DFT results

## wz-BeO with a cation-site Mg concentration of 8.33%, σ = 0, monodomain, single SQS configuration, Be₄₄Mg₄O₄₈
r2SCAN results
remark: not checked against measurements
elastic constant C11: 409 GPa
elastic constant C12: 129 GPa
elastic constant C13: 104 GPa
elastic constant C33: 415 GPa
elastic constant C44: 133 GPa

## gaseous Ir(O2CH), name: (formato)iridium
B2GP-PLYP-D3(BJ)//ωB97X-D3(BJ) results
remark: the singlet is spin-contaminated, so the true gap may differ much; a ground state's spin is unsure
electronic energy of the singlet relative to the triplet: 0.14 eV

## amorphous SiO2 with 4.1 OH per nm², reaction O-H* + Hf(OtBu)4 → O-Hf(OtBu)3* + tBuOH (Hf(OtBu)4 = tetrakis(tert-butoxo)hafnium) at a full inhibitor layer of (dimethylamino)trimethylsilane (bound by SiMe3(NMe2) + H* → SiC3H9* + C2H7N; 2.8 per nm²), less one molecule per cell,, 1.45 nm² cell
r2SCAN+rVV10 results
remark: not checked against measurements; one patch of a glass that a learned potential made; the slab has a lower form
transition-state energy (relative to the separated reactants): -0.31 eV
activation barrier (from the adsorbed state): 0.65 eV
reaction energy (from the separated reactants to the adsorbed products): -1.01 eV
reaction energy (from the separated reactants to the separated products): -0.38 eV

## protolysis reaction MoF₆(g) + HN(CH₃)₂(g) → Mo(N(CH₃)₂)F₅(g) + HF(g)
ωB97X-D3(BJ) results
reaction entropy at 298 K and 1 bar: 8.5 J/(mol K)
zero-point contribution to the reaction enthalpy: -10.4 kJ/mol

## zincblende GaP, Hᵢ center
DD-RSH-CAM results
remark: this method missed its lab check
highest stable charge: 1 e
lowest stable charge: -1 e

## low-density amorphous InGaZnO₄ (5.24 g/cm³), Zn atom (bonded to 3 O; to 4 O without the defect; 3.86 Å from the defect) at interstitial H (charge -1; as a hydroxyl; nearest metals Ga at 2.4 Å, Zn at 2.5 Å, Zn at 2.5 Å, In at 2.6 Å and In at 3.1 Å)
r2SCAN results
remark: such values missed their lab check; a learned potential made the glass; metals trap two of the electrons, and in HSE06 such forms are almost never as stable as charge +1; includes a lasting rearrangement of the glass
quadrupole coupling C_Q of ⁶⁷Zn: -15.2 MHz
field-gradient asymmetry η: 0.54

## gas-phase dissociation AlMe(NH3) → AlMe + NH3
CCSD(T)//ωB97X-D3(BJ) results
remark: not checked against measurements
bond dissociation energy at 0 K: 0.41 eV

## reaction SiCH3* + H* → CH4* + Si* on Ru/Si-terminated CsCl-type RuSi(110)
rev-vdW-DF2 results
remark: not checked against measurements
reaction energy (each species adsorbed separately): 0.46 eV

## the gas-phase dissociation Si(CH2tBu)F3⁻ → Si(CH2tBu)F2 + F⁻
ωB97M-V//ωB97X-D3(BJ) results
remark: not checked against measurements; the ion is at best metastable; a dipole-bound anion wouldn't show in this basis
dissociation energy at 0 K: 2.84 eV

## Mg-Sn co-doped wurtzite AlN with 25% Mg and 25% Sn on the cation sites, zero pressure, one Al₂₄Mg₁₂Sn₁₂N₄₈ SQS
LDA results
longitudinal sound speed along c at open circuit: 8.22 km/s

## monoclinic HfO₂, P_O center, 3-fold O site, q = +5, relaxed to an off-site P_i–V_O-like geometry, no phonon–carrier scattering, defect density 1e20 cm⁻³
r2SCAN + T-matrix and Boltzmann transport results
remark: this method missed its lab check on dopants that give free carriers; the defect's scattering is probably a little low; the host's anharmonic force constants fit less well than usual
mean phonon-defect scattering rate (1.5 THz): 18 ns⁻¹
mean phonon-defect scattering rate (2 THz): 60 ns⁻¹
mean phonon-defect scattering rate (3 THz): 140 ns⁻¹
mean phonon-defect scattering rate (4 THz): 160 ns⁻¹
mean phonon-defect scattering rate (6 THz): 190 ns⁻¹
mean phonon-defect scattering rate (8 THz): 210 ns⁻¹

## V_O defect in the interface region of HfO₂ on Si(001), 3.2 Å inside the a-HfO₂ layer, measured from interface 2 at the lower Si (001) face, site with 3 Hf neighbours
HSE06 results
remark: one site in one model; this method missed its lab check
vertical level above valence band of Si (charge 0 to +1): 0.16 eV
relaxation energy after the vertical transition (charge 0 to +1): 0.90 eV
mass-weighted displacement ΔQ between the charge states (+1/0): 4.4 amu^½ Å

## aqueous C₆H₄N₃⁻ ion, singlet; ligand, in any protonation state: benzotriazole
ωB97M-V/SMD//B3LYP-D4 with no outer waters results
HOMO energy: -8.042 eV
LUMO energy (may be a diffuse state): 1.337 eV
continuum solvation energy: -246.2 kJ/mol
dipole moment (about the center of mass): 9.48 D

## non-crystalline In–Ga–Zn oxide with [In]:[Ga]:[Zn] = 2:1:1, O atom (bonded to 2 In and 1 Ga at 1.87 to 2.19 Å), sample 2, generated by quenching, no defect introduced
HSE06 on r2SCAN geometries results
remark: such values missed their lab check; a learned potential made the glass
quadrupole coupling C_Q of ¹⁷O: 5.73 MHz

## alpha-Al₂O₃ (R3̄c, #167), Oᵢ–Oᵢ pair, charge +1, spin 1/2, about C1 symmetry, nucleus: Al with 5 O at 1.77 to 2.11 Å, 2.48 Å from the atom with the most spin
r2SCAN on HSE06 geometries results
net spin on the atom (in its Voronoi cell): -0.002 electrons

## gaseous SiS, name: silicon monosulfide
r2SCAN-D4//ωB97X-D3(BJ) results
adiabatic ionization energy: 10.37 eV